SiHI2_ads → SiI2_ads + H_ads on silicon-terminated TiSi2(111) with the C54 structure / r2SCAN+rVV10//rev-vdW-DF2 (remark: the same calculation in rev-vdW-DF2 missed its lab check) / activation barrier from the adsorbed reactant: 0.32 eV